DFT results

| Compound | Space group | Theory | Result |
|---|---|---|---|
| AlCuPN₃ | C222₁, no. 20 | GGA-PBEsol | mean linear thermal expansion at 300 K in the full quasi-harmonic approximation by PBEsol 5.2 10⁻⁶/K; share of the other modes' expansion at 300 K that stiffening modes cancel, by PBEsol 0.0 % |
| ScPt2Al | P63/mmc | GGA-PBEsol | mean linear thermal expansion at 300 K in the full quasi-harmonic approximation by PBEsol 10.0 10⁻⁶/K; share of the positive part of the expansion at 300 K that modes with a negative Grüneisen parameter cancel, by PBEsol 0.0 % |